CHCHCO/Cu(111) by rev-vdW-DF2 → shortest bond from adsorbate C to surface Cu 2.00 Å, longest C-H bond length within the adsorbate 1.11 Å, longest C-C bond length within the adsorbate 1.47 Å, C-O bond length within the adsorbate 1.21 Å